| compound | space group | theory | near-Fermi-level density of states (DOS, window half-width ≈ 0.2 eV) [states/eV per atom] |
|---|---|---|---|
| WMoHfC2 | R3m | PBE+rVV10L | 0.669 |